Calculated properties

DFT-r2SCAN gives an O atom (bonded to 2 In and 1 Ga at 1.88 to 2.15 Å) (the higher in coupling of 2 such) in amorphous mixed oxide of indium, gallium and zinc in the atomic proportions 3:1:1 (defect-free, quenched sample 4) (remark: such values missed their lab check; a learned potential made the glass) a quadrupole coupling C_Q of ¹⁷O of 3.32 MHz and a field-gradient asymmetry η of 0.62.

HSE06 on r²SCAN geometries gives an O atom (bonded to 3 In; 3.61 Å from the defect) at interstitial H (charge -1; as a hydroxyl; nearest metals Ga at 2.4 Å, In at 2.6 Å, In at 2.8 Å, Ga at 2.8 Å and In at 2.8 Å) in low-density amorphous InGaZnO₄ (5.53 g/cm³) (remark: such values missed their lab check; a learned potential made the glass; the structure isn't a minimum in HSE06; metals trap two of the electrons, and in HSE06 such forms are almost never as stable as charge +1; includes a lasting rearrangement of the glass) a quadrupole coupling C_Q of ¹⁷O of 3.66 MHz.

LAK on r²SCAN geometries predicts that an O atom (bonded to 4 Zn; 3.88 Å from the defect) at interstitial H (charge -1; as a hydroxyl; nearest metals Zn at 2.3 Å, Zn at 2.3 Å, In at 2.5 Å, Zn at 2.6 Å and Zn at 2.6 Å) in amorphous In-Zn oxide (In:Zn = 1:5) (remark: such values missed their lab check; a learned potential made the glass; it may ionize in a larger cell; metals trap two of the electrons, and in HSE06 such forms are almost never as stable as charge +1; includes a lasting rearrangement of the glass) has a quadrupole coupling C_Q of ¹⁷O of 2.71 MHz.

LAK on r²SCAN geometries predicts that an O atom (bonded to 1 In, 1 Ga and 1 Zn; 3.29 Å from the defect) at interstitial H (charge +1; as a hydroxyl; nearest metals Zn at 2.4 Å, Ga at 2.4 Å, In at 2.7 Å, Zn at 3.1 Å and In at 3.1 Å) in amorphous mixed oxide of indium, gallium and zinc in the atomic proportions 1:3:2 (remark: such values missed their lab check; a learned potential made the glass) has a quadrupole coupling C_Q of ¹⁷O of 4.93 MHz.